DFT results

We ran the study of a defect (r2SCAN+rVV10, against HSE06's band edges, with one trapped carrier's self-interaction removed) on the Sn_Sb defect in Cs4Sb4TeSe4S3 [P-1, no. 2] and found that its dopant formation energy ΔEf at EF = E_VBM + Eg/2 is 0.45 eV.
When Cd2Sn2Sb3P [C2, no. 5] is calculated with r2SCAN+rVV10, the magnetic moment per atom is 0.0 Bohr magnetons per atom.
We ran HSE06 on In4Se5S [Imma] and found that its calculated energy gap is 1.1 eV.
When CdScO2 [R-3m, no. 166] is calculated with r2SCAN, the atomic volume is 15 Å³ per atom.